We ran hybrid DFT (HSE06) on C at the Si site near the interface of nitrided SiO2 over 4H-SiC(11-20) (2.3 Å deep in the 4H-SiC at interface 1, bonded to 3 C atoms and 1 N atoms) (remark: one site in one model; one charge is only metastable; this method missed its lab check) and found that its transition level above valence band of 4H-SiC (-1/-2) is 3.36 eV, its transition level below conduction band of 4H-SiC (-1/-2) is -0.23 eV, its transition level above valence band of amorphous SiO2 (-1/-2) is 5.90 eV and its transition level below conduction band of amorphous SiO2 (-1/-2) is 1.58 eV.